Simulation summary

Crystal; Symmetry; Functional; Volume per atom [Å³/atom]
InCd2AuSe4; Cm, #8; SOGGA; 27.2
Zn2Pd4Sc3; C2/m, #12; vdW-DF; 18.0